Calculated properties

When B33 HfPt [Cmcm, #63] is calculated with DFT (r2SCAN), the interband ε2 (3 eV) is 13 and the interband ε2 (5 eV) is 12.
We ran DFT (r2SCAN) on TiFeGa$_{5}$ [P4/mmm, #123] (remark: metallic, and in good metals electrons carry most of the heat) and found that its bulk over shear modulus is 1.94, its longitudinal sound speed is 5.09 km/s, its transverse sound speed is 2.81 km/s, its mean sound speed is 3.13 km/s, its Debye temperature is 376 K and its minimum lattice thermal conductivity is 0.97 W/(m K).
When NaTl3Th2Te6 [C2/m] is calculated with r2SCAN+rVV10, the mean Bader basin volume (Na) is 10.4 Å³, the mean Bader basin volume (Tl) is 32.6 Å³, the mean Bader basin volume (Th) is 24.2 Å³ and the mean Bader basin volume (Te) is 46.0 Å³.
When NaAcPo2 [R-3m] is calculated with r2SCAN shifted to the HSE06 gap+SOC, the refractive index at 589 nm (across c) is 4.06 and the refractive index at 589 nm (along c) is 3.22.
We ran DFT (r2SCAN) on Cs$_{2}$Sr(SeO$_{3}$)$_{2}$ [R$\bar{3}$m, #166] and found that its shear modulus is 15.9 GPa, its Young's modulus is 41.4 GPa, its Poisson ratio is 0.30, its density is 4.48 g/cm³, its hydrostatic bulk modulus is 33.1 GPa and its universal anisotropy index is 1.0.
We ran hybrid DFT (HSE06) on K$_{2}$InP$_{2}$S$_{7}$ [C2/m, #12] and found that its calculated least direct gap is 3.00 eV and its calculated band gap with spin-orbit coupling is 3.00 eV.
We ran DFT (r2SCAN) on Cs$_{2}$RbPaF$_{8}$ [I$\bar{4}$m2, #119] and found that its formation energy is -3.63 eV per atom.
When CsRbAt$_{2}$O$_{6}$ [Pm, #6] is calculated with DFT (r2SCAN), the electron density of states mass is 0.46 m_e, the effective density of conduction states at 300 K is 7.8e+18 per cm³, the distance to the next conduction band is 0.13 eV, the hole mass is 0.45 m_e, the hole density of states mass is 0.43 m_e and the effective density of valence states at 300 K is 7e+18 per cm³.